We ran r²SCAN+rVV10 on C15H12N2O4 (space group P-1) and found that its Bader volume averaged over C sites is 9.9 Å³, its Bader volume averaged over H sites is 6.1 Å³, its Bader volume averaged over O sites is 16.4 Å³ and its Bader volume averaged over N sites is 10.5 Å³.
When intermetallic Ni$_{5}$Al (space group C2/m) is calculated with r2SCAN, the Drude plasma energy ħΩ_p is 5.01 eV, the rms band velocity at the Fermi level is 3.54 ×10⁵ m/s, the ρ·λ is 8.89 ×10⁻¹⁶ Ω m², the min. plasma freq. is 4.74 eV, the largest intraband plasma frequency is 5.33 eV and the resistivity–mean free path product along the best axis is 8.41 ×10⁻¹⁶ Ω m².
We ran r2SCAN on the lanthanum rhodium germanide La$_{4}$Rh$_{4}$Ge$_{3}$ (space group C2/c) and found that its heat of formation is -0.97 eV atom⁻¹.
When SrAlSi (space group P-6m2) is calculated with r2SCAN, the density of electronic states at ε$_{F}$ is 0.39 per eV per atom.
When the sodium bismuth chromium fluoride Na$_{2}$BiCrF$_{8}$ (space group Cmmm) is calculated with r²SCAN+U, the site-resolved magnetic moment (Cr) is 2.38 μ_B.
We ran r2SCAN on intermetallic La$_{2}$RhPt$_{9}$ (space group Cmmm) and found that its N(E$_{F}$) with SOC is 0.67 per eV per atom and its E$_{coh}$ (SOC) is 5.71 eV atom⁻¹.
We ran r2SCAN on intermetallic NiSn$_{2}$ (space group Fm-3m) and found that its real part of the dielectric function at 633 nm is -10 and its optical dielectric constant (imaginary part, 633 nm) is 47.
We ran r2SCAN on the rhodium gallium boride Rh$_{3}$GaB (space group P6$_{3}$/mmc) and found that its principal component of the electric field gradient at the rhodium site is 2.09 ×10²¹ V/m², its η$_{Q}$(Rh) is 0.99, its principal component of the electric field gradient at the gallium site is -0.07 ×10²¹ V/m², its η$_{Q}$(Ga) is 0.00, its Ga quadrupolar coupling magnitude is 0.298 MHz and its position of the highest-frequency peak in the gallium NQR spectrum is 0.149 MHz.